Calculated properties

compound  symmetry  case  theory  fraction of the ballistic conductance carried by surface states (more than 75% of their weight within 5 Å of the surface) [%]
W  Im-3m  free-standing 4.04 nm thick (110) film, 18 monolayers, 300 K, transport along [1-1-1], projected onto atomic spheres  r2SCAN meta-GGA  16